Computed values

formula; space group; system; theory; remark; result
wurtzite Al0.75Sc0.25N with Ti on 8.33% of the cation sites and C on 8.33% of the anion sites; -; stress-free, one quasi-random Al32Sc12Ti4C4N44 cell, uniform polarization reversal through the layered hexagonal structure; r²SCAN+rVV10; "this method missed its lab check; real films switch at far lower fields"; "intrinsic coercive field from the maximum slope of the switching path, forward 13.1 MV/cm; backward intrinsic coercive field (maximum-slope estimate from the switching path) 9.7 MV/cm"
wurtzite zinc oxide; P6_3mc; (Sn(Zn) + Ag(Zn)) complex, charge +2, spin 1/2, about C1 symmetry, nucleus: Sn with 5 O at 1.96 to 2.15 Å, part of the defect, 3.24 Å from the atom with the most spin; r²SCAN on HSE06 geometries; the isotropic part lacks core polarization; "isotropic ¹¹⁹Sn hyperfine coupling constant A_iso 34.2 MHz; anisotropic ¹¹⁹Sn hyperfine coupling constant b (A∥ = a + 2b) 0.66 MHz"
cubic yttrium oxide; -; Fe(Y) defect, charge +1, spin 2, on the Y site with 6 O at a mean 2.28 Å, about Ci symmetry, nucleus: Y with 6 O at 2.25 to 2.43 Å, 3.48 Å from the atom with the most spin, mean of 2 alike; PBEsol on HSE06 geometries; "hardly checked against measurements for such a metal; the isotropic part lacks core polarization"; "isotropic HFCC of ⁸⁹Y -1.40 MHz; anisotropic ⁸⁹Y hyperfine parameter b (A∥ = a + 2b) -0.25 MHz"
Ta2AlC; P6_3/mmc; Zn(i) defect; optB86b-vdW on r²SCAN geometries; not checked against measurements; solution energy of Zn relative to bulk Zn 1.42 eV
monoclinic hafnium oxide; P2_1/c; (Nb(Hf) + La(Hf)) complex, charge -1, spin 1/2, about C1 symmetry, nucleus: Nb with 7 O at 1.97 to 2.27 Å, part of the defect and with the most spin; DD-PBE0 on HSE06 geometries; not checked against measurements; ⁹³Nb NQCC -115 MHz
water attack on the Si–O bond in SiF3–OGe(OH)3, aided by H3PO4, in aqueous solution, a cluster representing oxide on SiGe; -; 3 further explicit waters, etchant at 1 mol/L, associative path; ωB97M-V/C-PCM//B3LYP-D4; this method missed its lab check; log10(k_Eyring/s⁻¹) per bond at 25 °C with 1 mol/L etchant 4.8
ditantalum nitride; P-3m1; Cu randomly substituted for Ta, 12.1 per 100 lattice sites, or 18% of the Ta sites; PBEsol; -; "typical nearest-neighbor distance d(Cu–Cu) 2.61 Å; typical separation of Cu from its nearest N neighbour 2.32 Å; typical separation of Cu from its nearest Ta neighbour 2.64 Å; typical nearest-neighbor distance d(N–N) 2.97 Å; typical separation of N from its nearest Ta neighbour 2.10 Å; typical nearest-neighbor distance d(Ta–Ta) 2.93 Å"
amorphous Ga-Zn oxide (Ga:Zn = 1:5); -; "Zn atom (bonded to 3 O and 1 H; to 4 O without the defect; 1.71 Å from the defect) (the higher in coupling of 2 such) at an O vacancy holding two H (charge 0; as two H on metals; the missing O was bonded to 1 Ga and 3 Zn; nearest metals Ga at 1.8 Å, Zn at 2.0 Å, Zn at 2.7 Å, Zn at 2.8 Å and Zn at 3.1 Å)"; LAK on r²SCAN geometries; "such values missed their lab check; a learned potential made the glass"; C_Q(⁶⁷Zn) 10.0 MHz
(0001)-oriented SiC (4H polytype) with one OH bonded to each uppermost silicon atom; -; band of the O-H stretch of weakly hydrogen-bonded OH bonded to Hf and Si (one mode per cell) at the reacting site after the step O-H* + HfCl4 → O-HfCl3* + HCl, 1.0 nm² cell; PBEsol; "an idealized termination; the product may have lower forms"; harmonic frequency 3429 cm-1
wurtzite AlN co-doped with 25% Mg and 25% Zr on the cation sublattice, with the dopants restricted to every other basal plane; -; stress-free, Al24Mg12Zr12N48 cell; HSE06 on r²SCAN+rVV10 geometries; this method missed its lab check; calculated E_gap (counting any defect levels) 2.2 eV
Si; Fd-3m; cleavage through a sheet of interstitial Fe in the (111) plane, 1.95 Fe per nm² or 1 per 4 primitive cells of the plane, neutral cell, cut between atomic planes 2.36 Å apart; r2SCAN; -; "maximum local magnetic moment at a rigid opening of 2.2 Å 3.10 Bohr magnetons; largest site magnetic moment with the two halves moved rigidly far apart 3.14 Bohr magnetons"
alpha-quartz silica; -; (Sn(Si) + S(O)) complex, net spin 0 μB at charge +2 and 1 μB at charge +1, in a metastable form at charge +1; r2SCAN; "it has rearranged away from the named sites; one charge is never the lowest (negative U); such energies were too low in their lab check"; "vertical PL energy, conduction band electron captured by the defect at q = +2 3.66 eV; E_abs for hole photoemission to the valence band from q = +2 (vertical) 2.94 eV"